First-principles data

| formula | symmetry | case | theory | remark | result |
|---|---|---|---|---|---|
| aqueous [Pt(C2H3O2)(H2O)3]⁺ ion | - | square planar, singlet, ligand bound by 1 carboxyl O; ligand, in any protonation state: acetate | B3LYP-D4/C-PCM with no outer waters | - | highest harmonic vibrational frequency 3765 cm⁻¹ |
| an O vacancy in amorphous In-Zn oxide (In:Zn = 1:5) | - | 150-atom sample no. 2 | DD-PBE0 | a learned potential made the glass; not checked against measurements; a lower path may be missing | long-range migration enthalpy E_m from the ground-state site, q = +2 1.80 eV |
| trigonal Pd2Al3 | P-3m1, No. 164 | palladium-on-aluminum antisite, Al site, Wyckoff position 2d | PBEsol + dilute-defect thermodynamics | not checked against measurements | low-temperature effective formation energy at exact stoichiometry 2.31 eV |
| bare Ru(0001) | - | surface Ru atom (bonded to 2 H and 9 Ru; level with the adsorbate-free surface's top heavy atom) beside the adsorbed product of the step SiH2* → SiH* + H* (earlier: SiH4 dissociates at its bond to H, then the fragment gives H to the face), coverage 0.99 per nm² | r2SCAN on r2SCAN+rVV10 geometries | one H had left the Si atom beforehand, which the equation doesn't show; the product may have lower forms | ground-state QTAIM charge of Ru 0.09 e; q_Bader(Ru) with the core hole (hole charge included) -0.21 e |